Computed values

| formula | symmetry | case | functional | result |
|---|---|---|---|---|
| Ba2AgScO4 | P4/mmm | gap: HSE06, wavelength: 589, thickness: 500 | r²SCAN with independent particles and HSE06's gap | spread of the onset of absorption between polarisations 0.39 eV; absorption coefficient at 589 nm 0.00 per μm; limiting solar efficiency of a film 500 nm thick 1.6 %; electronic permittivity by independent particles 4.28; Abbe number 17.8 |
| karrooite (magnesium dititanate) | - | - | r²SCAN's bands fitted to HSE06's (with spin-orbit coupling) | band gap of the bands used, in HSE06 with spin-orbit coupling 4.45 eV |
| Cu4ScSi2 | P42/mnm, No. 136 | - | r2SCAN meta-GGA | shear modulus 62 GPa; Young's modulus 162 GPa |
| In3Cu3O8 | P21/c, No. 14 | - | r²SCAN+rVV10 | calculated least direct gap 0.75 eV |
| Cu2GeSeS2 | Cc, No. 9 | - | HSE06 hybrid DFT | calculated least direct gap 1.09 eV; calculated band gap with spin-orbit coupling 1.08 eV |
| Sc3Ge4 | Cmcm, No. 63 | - | GGA-PBEsol | volume 18.5 Å³ per atom |
| IrRuCa2O6 | P21/c, No. 14 | - | r2SCAN meta-GGA | density 6.85 g/cm³; energy above competing phases 13 meV/atom; cohesive energy 5.44 eV/atom; states at Fermi level 0.05 per eV per atom |
| Sr5Si2N6 | C2/c, No. 15 | - | r2SCAN meta-GGA | net moment 0.00 μB per atom |